r2SCAN+rVV10 run on Hf(NEtMe)4 adsorbed on α-quartz SiO2(0001) with 9.7 geminal silanols per nm², coverage 0.70 per nm², intact (remark: at best metastable, as a reacted form is lower in r2SCAN+rVV10) finished: shortest nonbonded distance from adsorbate Hf to surface O = 3.64 Å, largest change in Hf-N bond length on adsorption = 0.011 Å
r2SCAN+rVV10 run on HfCl4/OH:4H-SiC(0001), with each top-layer Si bonded to a single OH, molecular adsorbate, areal density 1.02 nm⁻² (remark: an idealized termination) finished: shortest nonbonded distance from adsorbate Hf to surface O = 3.64 Å, largest change in Hf-Cl bond length on adsorption = 0.006 Å